| Crystal | Symmetry | Case | Theory | Density of states N(E) averaged over approximately E_F ± 0.4 eV [states/eV per atom] |
|---|---|---|---|---|
| RuCo2CuAl4 | P4/mmm, No. 123 | Vac_Ru×, supercell size: 32 atoms | DFT-r2SCAN | 0.417 |